Simulation summary

| Compound | System | Theory | Remark | Result |
|---|---|---|---|---|
| CH<sub>2</sub>N(ads) → HCN(ads) + H(ads) on Si-terminated NiSi<sub>2</sub>(111) | - | r2SCAN+rVV10//rev-vdW-DF2 | not checked against measurements | reaction energy at infinite separation of the adsorbed species 0.54 eV |
| gas-phase conversion of NbI<sub>5</sub> to Nb(NH<sub>2</sub>NH)I<sub>4</sub> via protonolysis by N<sub>2</sub>H<sub>4</sub> with release of HI | - | ωB97M-V//ωB97X-D3(BJ) | this method missed its lab check on transition metals' reaction enthalpies | enthalpy of reaction at 298 K -67.7 kJ/mol; free enthalpy of reaction Δ<sub>r</sub>G at 100 °C and 1 bar -59.3 kJ/mol; free enthalpy of reaction Δ<sub>r</sub>G at 200 °C and 1 bar -57.9 kJ/mol; free enthalpy of reaction Δ<sub>r</sub>G at 300 °C and 1 bar -56.8 kJ/mol; free enthalpy of reaction Δ<sub>r</sub>G at 400 °C and 1 bar -56.0 kJ/mol |
| 4H-carborundum | interstitial tantalum, net spin moment: 0 μB for charge +1, 1 μB for charge 0 | hybrid DFT (HSE06) | a lower electronic state was found; such values missed their lab check | E<sub>rel</sub> (q = +1, from the q = 0 geometry) 0.54 eV; S (q = +1, from the q = 0 geometry) 21; 1D effective phonon energy ħΩ, charge +1, +1/0 CCD 23 meV; E<sub>rel</sub> (q = 0, from the q = +1 geometry) 0.47 eV; S (q = 0, from the q = +1 geometry) 12; 1D effective phonon energy ħΩ, charge 0, +1/0 CCD 34 meV |
| amorphous In-Ga-Zn oxide (In:Ga:Zn = 3:1:1) | O atom (bonded to 3 In and 1 Ga; 2.77 Å from the defect) at an O vacancy holding one H (charge -1; as H on metal; the missing O was bonded to 2 In and 1 Zn; nearest metals In at 1.6 Å, In at 2.1 Å, In at 2.2 Å, Zn at 2.6 Å and Zn at 3.1 Å) | LAK on r2SCAN geometries | such values missed their lab check; a learned potential made the glass; it may ionize in a larger cell; metals trap two of the electrons, and in HSE06 such forms are almost never as stable as charge +1 | NQCC C_Q for ¹⁷O -1.89 MHz |